crystal & case & theory & remark & result \\
\hline
Si-terminated bare CoSi$_{2}$(111) surface (outermost trilayer Si-Co-Si) & C atom (in CH3Zn; bonded to 3 H and Zn) of reacted ZnMe2 (split into CH3Zn (on Co) and CH3 (on Si)), coverage 0.91 per nm² & PBEsol ΔSCF on r²SCAN+rVV10 geometries & its lab check passed, but had no case like this; other products may be lower & C 1s BE (vs. E$_{F}$, one-point calibration to experiment) 283.11 eV \\
TiN(100) (clean surface) & C atom (in C5H9O2; bonded to 2 O and C) of reacted tBuCOOH (split into C5H9O2 (on Ti) and H (on Ti)), coverage 0.86 per nm² & r²SCAN ΔSCF on r²SCAN+rVV10 geometries & its lab check passed, but had no case like this; other products may be lower & C 1s BE (vs. E$_{F}$, one-point calibration to experiment) 287.47 eV \\
β-Si$_{3}$N$_{4}$ (0001) surface without adsorbates & C atom (in CH3; bonded to 3 H, and to Si of the surface; one of 3 alike) of reacted AlMe3 (split into Al (on N) and 3 × CH3 (on Si)), coverage 0.67 per nm² & PBEsol ΔSCF on r²SCAN+rVV10 geometries & its lab check passed, but had no case like this; the surface is metastable, as it has a lower form; other products may be lower & C 1s BE (vs. E$_{vac}$ of the adsorbate-free surface, one-point calibration to experiment) 289.49 eV \\
HfO$_{2}$($\bar{1}$11) (monoclinic, clean surface) & C atom (in C4F5; bonded to 2 C) of reacted hexafluorobutadiene (split into C4F5 (on Hf and O) and F (on Hf)), coverage 0.76 per nm² & PBEsol ΔSCF on r²SCAN+rVV10 geometries & its lab check passed, but had no case like this; other products may be lower & C 1s BE (vs. E$_{vac}$ of the adsorbate-free surface, one-point calibration to experiment) 290.47 eV \\
RuAl(110) (clean surface) & C atom (in C8H12Pt; bonded to H and 2 C, and to Ru of the surface; C-C 1.46 to 1.47 Å, C-surface Ru 2.33 Å) of reacted Pt(MeCp)Me3 (split into C8H12Pt (on Al and Ru), CH3 (on Al and Ru) and H (on Ru)), coverage 1.00 per nm² & r²SCAN ΔSCF on r²SCAN+rVV10 geometries & its lab check passed, but had no case like this; other products may be lower & C 1s BE (vs. E$_{F}$, one-point calibration to experiment) 283.66 eV \\
clean (0001) face of Al$_{2}$O$_{3}$ in the alpha phase & C atom (bonded to 3 H and C; one of 4 alike) of intact adsorbed Zr(NEtMe)4, coverage 0.73 per nm² & PBEsol ΔSCF on r²SCAN+rVV10 geometries & its lab check passed, but had no case like this & C 1s BE (vs. E$_{vac}$ of the adsorbate-free surface, one-point calibration to experiment) 289.90 eV \\
Mo(110) slab with a p(2×1) array of O adatoms in threefold-coordinated hollows (½ monolayer) & C atom (bonded to O and Mo, and to 3 Mo of the surface) of intact adsorbed Mo(CO)6, coverage 0.89 per nm² & RPBE ΔSCF on r²SCAN+rVV10 geometries & its lab check passed, but had no case like this; at best metastable, as a reacted form is lower & C 1s BE (vs. E$_{F}$, one-point calibration to experiment) 284.52 eV \\
gaseous 4-methylamino-3-penten-2-one (Hacnac) & C atom (bonded to O and 2 C), isolated molecule & HSE06 ΔSCF on r²SCAN+rVV10 geometries & - & C 1s CEBE (vs. vacuum, calibrated to one measured line) 292.05 eV; XPS chemical shift of C 1s vs. C bonded to 4 H in CH$_{4}$(g) 1.21 eV \\
adsorbate-free Ru (0001) facet & C atom (in C6H14N; bonded to 3 H and C; one of 4 alike) of the adsorbed product of the step SiH3(NiPr2) → SiH3* + NiPr2*, coverage 0.99 per nm² & PBEsol ΔSCF on r²SCAN+rVV10 geometries & its lab check passed, but had no case like this; the product may have lower forms; a charge-transfer final state, so the main line may lie higher & C 1s BE (vs. E$_{F}$, one-point calibration to experiment) 284.72 eV \\
H-capped Si(111) with H bonded 1:1 to the top-layer Si atoms & C atom (in C9H24HfN3; bonded to 2 H, N and C; one of 3 alike) of the adsorbed product of the step Si-H* + Hf(NEtMe)4 → Si-Hf(NEtMe)3* + HNEtMe, coverage 0.87 per nm² & HSE06 ΔSCF on r²SCAN+rVV10 geometries & its lab check passed, but had no case like this; the product may have lower forms & C 1s BE (vs. E$_{vac}$ of the adsorbate-free surface, one-point calibration to experiment) 290.89 eV \\
α-quartz SiO2(0001) with 9.7 geminal silanols per nm² & C atom (in C12H33HfN4; bonded to 3 H and C; C-C 1.53 Å; one of 3 alike) of reacted Hf(NEtMe)4 (turned into C12H33HfN4 (with H from the slab, on O)), coverage 0.70 per nm² & PBEsol ΔSCF on r²SCAN+rVV10 geometries & its lab check passed, but had no case like this; other products may be lower & C 1s BE (vs. E$_{vac}$ of the adsorbate-free surface, one-point calibration to experiment) 290.02 eV \\
bare Al(111) & C atom (bonded to 2 H, O and C) of intact adsorbed EtOH, coverage 0.91 per nm² & r²SCAN ΔSCF on r²SCAN+rVV10 geometries & its lab check passed, but had no case like this; the hole is probably overscreened in this small cell & C 1s BE (vs. E$_{F}$, one-point calibration to experiment) 287.41 eV \\
gaseous tris(diethylamido)gallium (Ga(NEt2)3) & C atom (bonded to 3 H and C; one of 6 alike), isolated molecule & HSE06 ΔSCF on r²SCAN+rVV10 geometries & its lab check passed, but lacked some of these elements & C 1s CEBE (vs. vacuum, calibrated to one measured line) 290.09 eV; XPS chemical shift of C 1s vs. C bonded to 4 H in CH$_{4}$(g) -0.75 eV \\
adsorbate-free W (110) facet & C atom (bonded to O and Mo; one of 3 alike) of intact adsorbed Mo(CO)6, coverage 0.88 per nm² & RPBE ΔSCF on r²SCAN+rVV10 geometries & its lab check passed, but had no case like this; at best metastable, as a reacted form is lower & C 1s BE (vs. E$_{F}$, one-point calibration to experiment) 285.85 eV \\
AlN(10$\bar{1}$0) (clean surface) & C atom (in C4H12NSi; bonded to 3 H and N; one of 2 alike) of reacted SiMe3(NMe2) (split into C4H12NSi (on Al and N) and CH3 (on Al)), coverage 1.08 per nm² & r²SCAN ΔSCF on r²SCAN+rVV10 geometries & its lab check passed, but had no case like this; other products may be lower & C 1s BE (vs. E$_{vac}$ of the adsorbate-free surface, one-point calibration to experiment) 291.16 eV \\
gaseous triisopropoxoaluminium (Al(OiPr)3) & C atom (bonded to H, O and 2 C; one of 3 alike), isolated molecule & PBEsol ΔSCF on r²SCAN+rVV10 geometries & its lab check passed, but lacked some of these elements & C 1s CEBE (vs. vacuum, calibrated to one measured line) 291.97 eV; XPS chemical shift of C 1s vs. C bonded to 4 H in CH$_{4}$(g) 1.13 eV \\
gaseous (tert-butylimido)tris(diethylamido)niobium (Nb(NtBu)(NEt2)3) & C atom (bonded to 3 H and C; the lower in binding energy of 2 such; one of 3 alike), isolated molecule & r²SCAN ΔSCF on r²SCAN+rVV10 geometries & its lab check passed, but lacked some of these elements & C 1s CEBE (vs. vacuum, calibrated to one measured line) 289.74 eV; XPS chemical shift of C 1s vs. C bonded to 4 H in CH$_{4}$(g) -1.10 eV; initial-state term of ΔE$_{B}$(C 1s) relative to C attached to 4 H in CH$_{4}$ gas 0.02 eV; screening contribution to the C 1s binding energy shift with respect to C bound to 4 H atoms in gaseous CH$_{4}$ -1.12 eV \\
NiAl(110) (clean surface) & C atom (bonded to 3 H and N; one of 8 alike) of intact adsorbed Hf(NMe2)4, coverage 1.08 per nm² & r²SCAN ΔSCF on r²SCAN+rVV10 geometries & its lab check passed, but had no case like this & C 1s BE (vs. E$_{F}$, one-point calibration to experiment) 285.34 eV \\
ZrO$_{2}$($\bar{1}$11) (monoclinic, hydroxylated, bridging OH at 4.5 nm⁻²) & C atom (in C9H17N2O3Zr; bonded to H, 2 C and Zr; C-C 1.41 to 1.52 Å, C-Zr 2.50 Å; one of 2 alike) of the adsorbed product of the step O-Zr(C5H5)(NMe2)2* + O3 → O-Zr(NMe2)2(C5H5O3)* (earlier: ZrCp(NMe2)3 binds at O-H and loses NMe2 as HNMe2), coverage 0.75 per nm² & PBEsol ΔSCF on r²SCAN+rVV10 geometries & its lab check passed, but had no case like this; the product may have lower forms & C 1s BE (vs. E$_{vac}$ of the adsorbate-free surface, one-point calibration to experiment) 288.58 eV \\
bare, unpassivated amorphous InGaZnO$_{4}$ & C atom (bonded to 3 H and C) of intact adsorbed acetic acid, coverage 0.86 per nm² & PBEsol ΔSCF on r²SCAN+rVV10 geometries & its lab check passed, but had no case like this; one small patch, and a learned potential made the glass; at best metastable, as a reacted form is lower & C 1s BE (vs. E$_{vac}$ of the adsorbate-free surface, one-point calibration to experiment) 290.99 eV \\
gaseous di-sec-butylamine (HNsBu2) & C atom (bonded to 3 H and C; the 2nd highest in binding energy of 3 such), isolated molecule & r²SCAN ΔSCF on r²SCAN+rVV10 geometries & - & C 1s CEBE (vs. vacuum, calibrated to one measured line) 290.11 eV; XPS chemical shift of C 1s vs. C bonded to 4 H in CH$_{4}$(g) -0.73 eV; initial-state term of ΔE$_{B}$(C 1s) relative to C attached to 4 H in CH$_{4}$ gas -0.08 eV; screening contribution to the C 1s binding energy shift with respect to C bound to 4 H atoms in gaseous CH$_{4}$ -0.65 eV \\
adsorbate-free Ir (111) facet & C atom (in C4CrO4; bonded to O and Cr, and to Ir of the surface) of reacted Cr(CO)6 (split into C4CrO4 (on Ir) and 2 × CO (on Ir)), coverage 0.98 per nm² & PBEsol ΔSCF on r²SCAN+rVV10 geometries & its lab check passed, but had no case like this; other products may be lower & C 1s BE (vs. E$_{F}$, one-point calibration to experiment) 285.42 eV \\
gaseous tetrakis(dimethylamido)titanium (Ti(NMe2)4) & C atom (bonded to 3 H and N; one of 8 alike), isolated molecule & PBEsol ΔSCF on r²SCAN+rVV10 geometries & - & C 1s CEBE (vs. vacuum, calibrated to one measured line) 290.75 eV; XPS chemical shift of C 1s vs. C bonded to 4 H in CH$_{4}$(g) -0.09 eV \\
adsorbate-free Cu (111) facet & C atom (bonded to 3 H and C; 3.4 Å above the adsorbate-free surface's top heavy atom; one of 2 alike) of intact adsorbed AlEt3, coverage 1.14 per nm² & PBEsol ΔSCF on r²SCAN+rVV10 geometries & its lab check passed, but had no case like this & C 1s BE (vs. E$_{F}$, one-point calibration to experiment) 284.10 eV \\